Formula	Symmetry	System	Method	Remark	Result	lab value
rhombohedral ordered Cs0.5Na0.5F	R-3m, no. 166	-	revPBE	-	calculated band gap 5.57 eV	-
monoclinic La2ScInO6	P21/c, no. 14	-	PBE0	-	calculated smallest direct gap 5.752 eV	-
trigonal Li2MnF6	P-31c, no. 163	+3% uniaxial strain along [0001]	PBE	-	lattice constant a 4.977 Å; lattice constant c 9.286 Å; density 3.048 g/cm³; mean distance to the nearest neighbour 1.893 Å; shortest distance from Mn to its first shell of neighbours 1.837 Å; longest distance from Mn to its first shell of neighbours 1.837 Å	-
orthorhombic Ta2TiVC4	Pmmm, no. 47	-0.8% biaxial strain in the (010) plane	PBEsol	-	longest distance from C to its first shell of neighbours 2.178 Å; strain normal to the (010) plane 0.265 %	-
hexagonal AlAsSe2Te2	P-6m2, no. 187	-	PBE+D3(BJ)	-	volume 23.4 Å³/atom	-
monoclinic H2YGaO4	Pm, no. 6	-	PBE	-	volume 10.0 Å³/atom	-
tetragonal Fe5Co3Pt2	P4/mmm, no. 123	-	PBEsol	doubtful: it includes the strain energy of another functional's geometry	formation energy -0.08 eV/atom	-
tetragonal Ca2HfPbO6	P4/mmm, no. 123	on the lattice of Ca2TiPbO6	TPSS	doubtful	hole mass (harmonic mean over directions) 0.535 m_e	-
monoclinic BiSb3Se4Te2	Pm, no. 6	-	HSE06@PBE	-	calculated band gap 0.59 eV	-
CdZnSn2O6	R3	-	LDA	-	lowest optical phonon at the zone centre (negative if imaginary) 116.1 cm⁻¹	-
rhombohedral Y2GaAlO6	R3, no. 146	-	MACE-MPA-0 (machine-learned potential)	without LO-TO splitting	highest zone-center phonon frequency 633 cm-1	-
A15 Ti3Au	-	-	WC	-	calculated band gap 0.00 eV	band gap 0 eV (A15, a metal, no gap)
hexagonal LaCuGe	P63/mmc, no. 194	-	rSCAN	doubtful	density of states within about 0.2 eV of the Fermi level 0.176 states/eV per atom	-
C5SnN8	I-4	-	PBE	-	mean electron effective mass 1.20 m_e	-
monoclinic HfTa5C6	C2/m, no. 12	+2.25% shear strain between [010] and [001]	PBE	-	density of states within about 0.4 eV of the Fermi level 0.300 states/eV per atom; energy relative to the unstrained cell 3.947 meV/atom; shear stress 4.917 GPa	-
hexagonal AgCu2Co	P-6m2, no. 187	-	PBEsol	-	Drude plasma energy (along c) 6.395 eV; resistivity times mean free path, ρλ (mean over directions) 8.372 10⁻¹⁶ Ω m²; resistivity times mean free path, ρλ (in the basal plane) 7.942 10⁻¹⁶ Ω m²; resistivity times mean free path, ρλ (along c) 9.391 10⁻¹⁶ Ω m²	-